Computed values

1. PbDyBi3Si3O13 (P21, no. 4): Boltzmann equation in r²SCAN mean relative phonon linewidth at room temperature (r2SCAN) 8.2 %
2. CuVF5 (C2/c, no. 15), temperature: 300: Boltzmann equation in r²SCAN mean relative phonon linewidth at room temperature (r2SCAN) 4.3 %, relative coherence contribution to the lattice thermal conductivity at room temperature (BTE, r2SCAN) 19.16 %
3. KGaO2 (Pbca, no. 61), temperature: 300: Boltzmann equation in r²SCAN mean relative phonon linewidth at room temperature (r2SCAN) 6.5 %
4. Cs2RbTlCu4Ge4Se12 (P4cc, no. 103), temperature: 300: Boltzmann equation in r²SCAN mean relative phonon linewidth at room temperature (r2SCAN) 6.1 %, proportion of the phonon thermal conductivity due to interband tunnelling at room temperature in r2SCAN 57 %
5. Na2In2Mo9Se11 (C2/c, no. 15), temperature: 300: Boltzmann equation in r²SCAN mean relative phonon linewidth at room temperature (r2SCAN) 3.4 %, proportion of the phonon thermal conductivity due to interband tunnelling at room temperature in r2SCAN 37 %
6. GeSi7O16 (P3121, no. 152): Boltzmann equation in r²SCAN mean relative phonon linewidth at room temperature (r2SCAN) 1.8 %
7. Li3NbO4 (I-43m): Boltzmann equation in r²SCAN mean relative phonon linewidth at room temperature (r2SCAN) 3.8 %
8. TlAg2Ga3Al4Se12 (P21, no. 4), temperature: 300: Boltzmann equation in r²SCAN mean relative phonon linewidth at room temperature (r2SCAN) 2.8 %, proportion of the phonon thermal conductivity due to interband tunnelling at room temperature in r2SCAN 26 %